1. YGeTe3 (Cmc21): r2SCAN+rVV10 net spin moment 0.00 μ_B/atom
2. Co3RuBe4 (Fmm2): r2SCAN (remark: the magnetic order is undecided) net spin moment 0.48 μ_B/atom
3. Sc6HfTa2C6N3 (C2/m): r2SCAN net spin moment 0.00 μ_B/atom
4. Ba3NTe (P63/mmc): r2SCAN+rVV10 (remark: the magnetic order is undecided) net spin moment 0.06 μ_B/atom